DFT results

Formula	Case	Method	Remark	Result
a-Al₂O₃ functionalized with OH at 7.2 groups/nm²	C atom (bonded to 3 H and C) of intact adsorbed butanal, areal coverage of 0.90 per square nanometer	HSE06 ΔSCF on r2SCAN+rVV10 geometries	not checked against measurements; one small patch, and a learned potential made the glass; the surface is metastable, as it has a lower form	core-level C 1s binding-energy shift (relative to C bonded to 3 H and C in gaseous butanal) -0.11 eV
clean Mo(110)	C atom (bonded to H and 2 N, and to Mo of the surface) of intact adsorbed imidazole, areal coverage of 0.89 per square nanometer	PBEsol ΔSCF on r2SCAN+rVV10 geometries	not checked against measurements	core-level C 1s binding-energy shift (relative to C bonded to H and 2 N in gaseous imidazole, after adding the adsorbate-free surface's work function) -1.89 eV
clean Ru(0001)	C atom (bonded to 3 H and Al, and to Ru of the surface; one of 2 alike) of intact adsorbed AlMe2Cl, areal coverage of 0.99 per square nanometer	RPBE ΔSCF on r2SCAN+rVV10 geometries	not checked against measurements; at best metastable, as a reacted form is lower	C 1s core-level shift with respect to C bound to 3 H and Al in gaseous dimethylaluminum chloride, after addition of the adsorbate-free surface work function -1.57 eV
pristine (1̄11) facet of m-HfO₂	C atom (bonded to 3 H and N; one of 5 alike) of intact adsorbed HfCp(NMe2)3, areal coverage of 0.76 per square nanometer	PBEsol ΔSCF on r2SCAN+rVV10 geometries	not checked against measurements	shift in C 1s core-electron binding energy (CEBE) from C coordinated to 3 H and one N in an isolated HfCp(NMe2)3 molecule -0.53 eV
cubic diamond (C)	oxygen interstitial (Oᵢ), charge 0, atom: C with 1 O at 1.27 Å and 3 C at 1.48 to 1.54 Å, 1.3 Å from the defect	r2SCAN ΔSCF	such values missed their lab check	C 1s XPS chemical shift relative to the defect-free host 0.71 eV; initial-state contribution to the C 1s core-level shift relative to the perfect crystal 0.47 eV; ΔE_B(C 1s) due to final-state effects (vs. the pristine host) 0.24 eV
bare amorphous InGaZnO4	C atom (in C2H6Al; bonded to 3 H and Al, and to Zn of the surface) of reacted AlMe3 (split into C2H6Al (on O and Zn) and CH3 (on In)), coverage 0.86 per nm²	r2SCAN ΔSCF on r2SCAN+rVV10 geometries	not checked against measurements; one small patch, and a learned potential made the glass; other products may be lower	C 1s binding energy shift relative to C bonded to 3 H and Al in gas-phase trimethylaluminum 0.60 eV; initial-state term of the carbon 1s core-level shift (CLS), taking carbon bonded to 3 H and Al in an isolated Al(CH₃)₃ molecule as zero 2.07 eV; final-state (screening) part of the C 1s shift (relative to C bonded to 3 H and Al in gaseous AlMe3) -1.47 eV
Si(110) slab with every first-layer Si singly terminated by H	C atom (in C2H5O2; bonded to H, 2 O and C) of reacted acetic acid (turned into C2H5O2 (with H from the slab, on Si)), areal coverage of 0.80 per square nanometer	HSE06 ΔSCF on r2SCAN+rVV10 geometries	not checked against measurements; other products may be lower	C 1s core-level shift (CLS) from the line of C with bonds to 2 O and to C in gas-phase AcOH -2.81 eV
bare Pd(111)	C atom (in C2H6N; bonded to 3 H and N; one of 2 alike) of the adsorbed product of the step SiMe3(NMe2) → SiMe3* + NMe2*, coverage 0.95 per nm²	r2SCAN ΔSCF on r2SCAN+rVV10 geometries	not checked against measurements; the product may have lower forms	C 1s BE shift from C attached to 3 H and one N in TMSDMA vapor, after addition of the adsorbate-free substrate's work function -1.02 eV; initial-state C 1s binding-energy shift vs. C bound to 3 H and N in gas-phase (dimethylamino)trimethylsilane, after adding the adsorbate-free substrate's work function 1.63 eV; C 1s final-state shift relative to C bonded to 3 H and N in gas-phase DMATMS (vacuum-referenced by adding the adsorbate-free surface's work function) -2.65 eV